Computed values

r2SCAN run on Co5Ge (Cmmm) finished: energy of formation = 0.03 eV/atom
r2SCAN+rVV10 run on Rb3AcNp2Te6 (#12) finished: energy of formation = -1.54 eV/atom
r2SCAN run on Pd5GaSe (#123) finished: energy of formation = -0.39 eV/atom
r2SCAN+U+rVV10 run on K3MgMn2Cl9 (#164) finished: energy of formation = -1.99 eV/atom
r2SCAN+rVV10 run on K3Pr2TbSe6 (#12) finished: energy of formation = -2.03 eV/atom
r2SCAN run on ZrMn6GaGe5 (#187) finished: energy of formation = -0.29 eV/atom
r2SCAN run on Ca2Ag5Al5 (Pmmm) finished: energy of formation = -0.29 eV/atom
r2SCAN run on La21Fe8Si7C12 (Fm-3m) finished: energy of formation = -0.41 eV/atom